DFT results

r²SCAN run on Ti₃ON(202̄5) surface in #148 finished: work function Φ = 2.88 eV